Computed values

Within r2SCAN, IrLiO$_6$Si$_2$ [R3, rhombohedral] is found to have a volume of 9 Å³/atom.
AgAuI4 [C2/m] was studied in PET-MAD-S 1.6+D3(BJ) (machine-learned potential), where its volume equals 38 Å³/atom.
CoRuW$_2$ [P4/mmm, tetragonal] was studied in SCAN, where its volume equals 14 Å³/atom.
Ag$_3$Al$_5$ [Cm, monoclinic] was studied in PET-MAD-S 1.6 (machine-learned potential), where its volume equals 16 Å³/atom.